With r²SCAN+rVV10, we obtain for the reaction SiH2Cl* → SiHCl* + H* (decomposition of an adsorbed fragment; the group's H moves to a surface Ge atom that is two bonds from its site) at the two atoms of one dimer (Ge-SiH2Cl and Ge-Cl) on otherwise clean Si(001)-2×1, with its top layer of Ge (2.36 nm² cell) (remark: the reference surface relaxed to a lower form) a change in zero-point energy on reaction of -0.04 eV.
With ωB97M-V/SMD//B3LYP-D4, we obtain for cleavage of Hf–O in Hf(OH)3–OTi(OH)3 by HF and H3O⁺ (aq.), doped or mixed HfO2 cluster model (3 further explicit waters, etchant at 1 mol/L, its parts already together, a path on which the metal first binds the new group) (remark: this method missed its lab check; includes the metal's uptake of water; the metal may hold too few waters; forms with a further bridge, which can be much lower, were left out) a ΔE_elec (separated reactants → Int2, bond intact, new metal-bound group other than H2O) of -221.5 kJ mol⁻¹ and a ΔE(TS3, Hf–O cleavage) relative to isolated reactants of -164.9 kJ mol⁻¹.
With DFT (PBEsol), we obtain for diffusion of the pair of substitutional B and a vacancy on Si sites along the (113) twin boundary in C54 TiSi2 (with a the shortest axis and c the longest) (remark: not checked against measurements) an energy barrier to migration along [1-10] of 1.45 eV, an in-plane hopping barrier perpendicular to [1-10] of 1.45 eV, a minimum migration barrier over directions, relative to the bulk value of 0.48 eV and a migration barrier in the easiest direction minus the bulk's, plus the segregation energy of -2.45 eV.
With r²SCAN on HSE06 geometries, we obtain for B_C–Be_Si in 4H-SiC (P6_3mc, No. 186) (4H polytype, charge 0, spin 1/2, on the hexagonal site of Si and the quasi-cubic site of C, about Cs symmetry) (remark: this charge is never the stable one; probably depends on the cell's size) a combined contribution of all boron atoms to the net spin magnetisation of 0.12 electrons, a combined contribution of all beryllium atoms to the net spin magnetisation of 0.01 electrons, a combined contribution of all carbon atoms to the net spin magnetisation of 0.80 electrons and a combined contribution of all silicon atoms to the net spin magnetisation of 0.07 electrons.
Calculations on SiH2Cl2* → SiH2Cl* + Cl* on Si-terminated CoSi2(111) with 9.0 Cl nm⁻² preadsorbed (1.12 nm² cell) with rev-vdW-DF2 (remark: this method missed its lab check on clean surfaces' barriers; the surface itself rearranges; the barrier may be too high, as the path starts above the reactants' lowest state; may include a further rebuilding of the surface) yield an intrinsic activation energy of the surface step, from the adsorbed reactant of 3.32 eV.
Calculations on the protolytic elimination of HBr from WBr5 + CH3SH to form W(CH3S)Br4 in the gas phase with ωB97X-D3(BJ) yield a d(W-Br) for the reacting bond of reactant 1 of 2.39 angstrom, a MBO of the reacting W–Br bond in reactant 1 of 1.20, a W Hirshfeld charge (first reactant) of 0.39 e, a R_H–S (reacting bond in reactant 2) of 1.34 angstrom and a Mayer bond order (MBO) of the reactive H–S bond in the second reactant of 0.98.
With hybrid DFT (HSE06), we obtain for Al on Hf's site next to Ta on Hf's site in HfZrO4 (Pc) (polar orthorhombic phase, Hf and Zr in alternate (001) planes, charge +1, spin 1/2, about C1 symmetry, nucleus: O with 2 Hf at 2.02 to 2.22 Å and 1 Zr at 2.15 Å, 2.68 Å from the atom with the most spin) a p contribution to the site's PAW-sphere spin magnetisation of 0.048 electrons.
With B2GP-PLYP-D3(BJ)//ωB97X-D3(BJ), we obtain for the reaction AsCl2(NiPr2)(g) + e⁻ → AsCl(NiPr2)(g) + Cl⁻(g) (remark: not checked against measurements) a thermochemical threshold at 0 K of -0.22 eV.
With r²SCAN ΔSCF on r²SCAN+rVV10 geometries, we obtain for a Ta atom (in C12H29N3Ta; bonded to 3 N, and to 3 O of the surface) of the adsorbed product of the step O-H* + Ta(NtBu)(NEt2)3 → O-Ta(NtBu)(NEt2)2* + HNEt2 on hydroxylated monoclinic ZrO2(001), with 7.5 bridging OH per nm² (coverage 0.93 per nm²) (remark: not checked against measurements; the product may have lower forms; less sure for a transition metal in a compound) a core-level Ta 4f7/2 binding-energy shift (relative to Ta bonded to 4 N in gaseous Ta(NtBu)(NEt2)3) of 0.34 eV, an initial-state part of the Ta 4f7/2 shift (relative to Ta bonded to 4 N in gaseous Ta(NtBu)(NEt2)3) of 1.19 eV and a final-state (screening) part of the Ta 4f7/2 shift (relative to Ta bonded to 4 N in gaseous Ta(NtBu)(NEt2)3) of -0.85 eV.
Calculations on zinc cluster (n = 4) on a bare TiC(100) substrate (unreacted with the surface) with RPBE (remark: the same calculation in r2SCAN+rVV10 missed its lab check) yield an energy of the non-flat (heaped or upright) geometry referenced to the flat-lying geometry of 0.39 eV.
Calculations on a N3≡Ga• dangling bond near the SiO2/Al0.25Ga0.75N polar-face interfaces (0.6 Å into the Al0.25Ga0.75N from interface 1, the metal face, (0001), of Al0.25Ga0.75N against SiO2, total charge 0, reaction: among the atoms of Ga• + NH3, a step that breaks N-H and forms Ga-H) with DFT (r2SCAN) (remark: one path at one site in one model; a more direct path may be much lower; only H's modes are counted, with one too many at the saddle; not checked against measurements) yield a zero-point energy contribution to the forward reaction barrier for hydrogen (¹H) of -0.180 eV, a zero-point energy of the transition state minus that of the reactant state, with deuterium of -0.127 eV, a ZPVE correction to the reverse reaction barrier with H of -0.040 eV, a zero-point energy correction to the reverse barrier for deuterium of -0.029 eV, a zero-point vibrational energy (ZPVE) correction to the energy of reaction, with H of -0.139 eV and a difference in zero-point energy between products and reactants, with deuterium of -0.098 eV.
With PBEsol on HSE06 geometries, we obtain for N_O–Zn_In in c-In2O3 (charge -1, spin 1/2, on the In site with 6 O at a mean 2.19 Å, about C1 symmetry, nucleus: Zn with 5 O at 2.01 to 2.22 Å, part of the defect, 2.63 Å from the atom with the most spin) (remark: the sign means little, as η is near 1) a zinc-67 nuclear quadrupole coupling constant (NQCC) of 10.6 MHz.
Calculations on the recoil ejection of SiO from the surface of oxygen-modified β-Si3N4(10-10) (formerly bare, 2 N substituted by 3 O, 3.0 per nm²) (kick along the outward normal to the group SiO as a whole with ligands that it shared with its neighbours, which has 1 Si-N, 2 Si-O and 1 O-Si bonds to the surface and whose Si lies 1.04 Å below the highest atom, 1.32 nm² cell at 0 K) with RPBE on r²SCAN geometries (remark: not checked against measurements) yield an energy cost of removing a neutral SiO group with both fragment and surface held rigid of 13.27 eV.
With optB88-vdW//rev-vdW-DF2, we obtain for the reaction Ni(CH2CHCH2)(Cp)* → Ni(Cp)* + CH2CHCH2* on Al/Ni-terminated NiAl(110) precovered with 10.7 H per nm² (0.94 nm² cell) (remark: the same calculation in rev-vdW-DF2 missed its lab check on clean surfaces' barriers; DFT didn't follow the whole path) an intrinsic activation energy of the surface step, from the adsorbed reactant of 0.79 eV and a transition-state energy relative to the gas-phase reactant of 0.11 eV.
With BEEF-vdW on rescaled rev-vdW-DF2 geometries, we obtain for outward diffusion of N at the Mo(111) surface (the most weakly bound atom of an adsorbed layer of 5.8 N atoms/nm² (3 per cell), with the others left on the surface, from its most stable site 2.15 to 4.3 Å deep to that up to 2.15 Å deep) (remark: not checked against measurements) an energy barrier for the entire pathway, neglecting zero-point vibrational energy of 1.22 eV.
With HSE06 on r²SCAN geometries, we obtain for As_Ga at the Ga core of the Lomer edge dislocation in GaP (F-43m, No. 216) (Burgers vector 1/2⟨110⟩, line along ⟨110⟩, glide plane (001), core structure: 5/7 ring, one defect per 15.4 Å of line) (remark: the same calculation in r2SCAN missed its lab check in Si; includes the potential of a charged line, which depends on the cell; the crystal between the cell's cores is strongly sheared) a defect–dislocation binding energy at EF = EV + 0.5 eV, positive for attraction of 2.53 eV and a defect–dislocation binding energy at EF = EV + 1.59 eV, positive for attraction of 1.76 eV.
Calculations on the gas-phase protolysis Ru(OH)Cl(CO)3 + H2O → Ru(OH)2(CO)3 + HCl with collision-limit rate theory on ωB97M-V//ωB97X-D3(BJ) (remark: this method missed its lab check on rates; no saddle was found, and the real rate may be far lower) yield an upper bound on log₁₀(k∞/k_coll) at 100 °C of -12.9, an upper bound on log₁₀(k∞/k_coll) at 200 °C of -10.2, an upper bound on log₁₀(k∞/k_coll) at 300 °C of -8.4 and an upper bound on log₁₀(k∞/k_coll) at 400 °C of -7.2.
Calculations on the protolytic elimination of C2H6 from Al(C2H5)2(CH3O) + CH3OH to form Al(C2H5)(CH3O)2 in the gas phase with r²SCAN-D4//ωB97X-D3(BJ) yield a 298 K reaction enthalpy of -151.0 kJ mol⁻¹.
Calculations on the reaction cyclo[CCHCH2CHCCHCH2CH]* + O* → cyclo[CCCH2CHCCHCH2CH]* + OH* on Pt(111) with optB88-vdW//rev-vdW-DF2 (remark: the same calculation in rev-vdW-DF2 missed its lab check) yield an activation barrier from reactants adsorbed at infinite separation of 1.52 eV.
Calculations on the Si vacancy plus 3 H near the interface of SiO2 on Si(001), structural model 2 (2.7 Å into the Si from interface 1) with hybrid DFT (HSE06) (remark: one site in one model; one charge is only metastable; includes a wider rearrangement of the stack; this method missed its lab check) yield an ε(0/-1) − E_VBM, Si of 1.15 eV.
Calculations on an O atom (bonded to 4 In; 2.61 Å from the defect) at an O vacancy (charge +2; the missing O was bonded to 4 In; nearest metals In at 2.1 Å, In at 2.4 Å, In at 2.6 Å, In at 3.1 Å and In at 3.1 Å) in a-In-Zn-O (cation ratio In:Zn = 5:1) with DFT (r2SCAN) (remark: not checked against measurements; a learned potential made the glass; without the cell's charged background, about 0.2 eV higher per unit of positive charge; with the core hole its sign may differ) yield an O 1s binding energy shift without final-state effects, relative to the O average in the defect-free film of 0.48 eV and an O 1s binding energy shift without final-state effects, relative to the same atom in the absence of the defect of 0.66 eV.
With DFT (r2SCAN), we obtain for Fe_Ga with added H near the a-SiO2/a-InGaZnO4 interface (2.6 Å into the amorphous InGaZnO4 from interface 1) (remark: one site in one model; not checked against measurements) a passivation energy with respect to molecular H2 for EF at midgap of amorphous InGaZnO4 (exothermic < 0) of -1.59 eV.
Calculations on gaseous SnCl3(hfac) (name: trichloro(hexafluoroacetylacetonato)tin) with ωB97X-D3(BJ) yield an E_ZPE of 1.957 eV.
With PBEsol on r²SCAN geometries, we obtain for an extra Zn atom in amorphous MgSiO3 (charge +2, mean over cells) (remark: not checked against measurements; a learned potential made the glass; a lower path may be missing) a barrier for 10 Å migration out of its deepest site of 2.45 eV.